Calculated properties

Ir on Si's site in beta-Si3N4 (P63/m) (charge +1) was studied in r2SCAN, where its Ir off-centering distance d_off equals 0.27 Å.